Calculated properties

CuMgZnF6 (P42nm), (100) surface, ending in 3 F over CuMgZn, from the bulk band edges
functional: r²SCAN
ionization potential: 7.28 eV